We ran DFT-HSE06 on LiNbO3-type ZnGeO3 [R3c] (at 4.5 GPa) and found that its calculated Eg is 3.9 eV.
We ran DFT-HSE06 on LuAuSi [P6̄m2, #187] (+0.75% [0001] uniaxial strain) and found that its calculated Eg is 0.0 eV.
We ran HSE06+D3 on C₁₄H₈S₂ [P2₁/c, #14] and found that its calculated Eg is 3.5 eV.
We ran evGW0@r2SCAN on K₂Al₃ [I4/mmm, #139] (cell parameters taken from K₂In₃) and found that its calculated Eg is 0.8 eV.
When MgZr₂Pt₉ [P4/mmm, #123] ((110)-plane biaxial strain: +2%) is calculated with DFT-r2SCAN, the calculated Eg is 0.0 eV.
When B20 FeSi (+3% axial strain along [110] at fixed cross-section) is calculated with M06-SX, the calculated Eg is 2.0 eV. In the lab, unstrained FeSi (ε, B20, P213) shows a band gap of 0.06 eV.
We ran rev-vdW-DF2 on Pt₅PdS₁₂ [C2/m, #12] (+1.6% axial strain along [100] at fixed cross-section) and found that its calculated Eg is 0.5 eV.
When dhcp Al [P6₃/mmc, #194] ((0001)-plane biaxial strain: +0.75%) is calculated with DFT-r2SCAN, the calculated Eg is 0.0 eV. When unstrained Al (Fm-3m) is measured, the band gap is 0 eV (a metal, no gap).